Nb₃Mo₃Ge₂ (R32)
functional: r²SCAN
density: 9.27 g/cm³
formation energy with respect to competing phases: 22 meV per atom
cohesive energy (E_coh): 5.82 eV atom⁻¹
D(EF): 0.35 per eV per atom

Sc₃IrAg₂ (Cmmm)
functional: Ziman's formula (on r2SCAN's electron-phonon coupling, with PBEsol's spin-orbit correction)
temperature coefficient of resistivity (TCR) due to electron-phonon scattering at room temperature: 0.352 % per K

Sc₈Ni₂Rh (C2/m)
functional: r²SCAN
clean-limit coherence length (r2SCAN): 728 nm
defect-free London length λL with the r2SCAN functional: 125 nm
electron–phonon coupling constant times mean square phonon energy: 126 meV²
logarithmic average phonon frequency ω_log in r2SCAN: 14.3 meV

Li₂HfAs₂ (P-3m1)
functional: G0W0@r2SCAN
hot-electron lifetime at 2 eV (G0W0): 7.3 fs
electron λ_inel (2 eV, G₀W₀): 2.7 nm
electron λ_inel (5 eV, G₀W₀): 1.68 nm
G0W0 hole lifetime at 2 eV: 8.3 fs
hot-hole inelastic mean free path λh at 2 eV from one-shot GW: 4.2 nm

PtAs (Cmc2₁), no spin
functional: r²SCAN
enthalpy of formation: -0.25 eV atom⁻¹

NdPd₃Se₄ (Pm-3n)
functional: phonons alone in r2SCAN, at 300 K
conduction-electron mean free path at room temperature calculated with r2SCAN plus any correction for spin-orbit interaction: 5.5 nm
ρph(300 K) from r2SCAN with any SOC correction: 86.99 micro-ohm cm

Mg₃MnTe₄ (P-4m2)
functional: r2SCANh
computed minimum direct band gap: 3.43 eV
bandgap calculated with spin–orbit coupling (SOC): 3.22 eV
density: 3.99 g/cm³
formation energy with respect to competing phases: 2 meV per atom

Ba₃LaO₄ (001) surface (C2/m)
functional: r2SCAN+rVV10
surface energy: 0.62 J/m²